Formula & Case & Functional & Remark & Result \\
\hline
amorphous Ta2O5 surface bearing 4.7 OH groups per nm² & reaction HfCp(OMe)3 → Hf(C5H5)(OMe)2* + OMe* (HfCp(OMe)3 = (cyclopentadienyl)trimethoxohafnium), cell footprint 1.27 nm² & optB88-vdW//r²SCAN+rVV10 & r2SCAN+rVV10 missed its lab check on barriers; crowded by its periodic images; one patch of a glass that a learned potential made; the saddle may be that of another motion; the slab has a lower form & transition-state energy relative to the separated reactants -1.72 eV \\
bilayer of WSSe (S-W-Se from the bottom) on WSe2 with its upper layer shifted 5/12 of the cell's long diagonal from AbA AbA stacking & sites lettered from the bottom, anions in capitals, strained to a common lattice, AbA BcB is at 1/3 & r²SCAN+rVV10 & not checked against measurements & energy relative to AbA BcB stacking 9.57 meV per unit cell; vdW gap d_vdW (atomic plane to atomic plane) 3.230 Å; electrostatic potential step Δφ across the slab (vacuum above minus below) 607.7 mV \\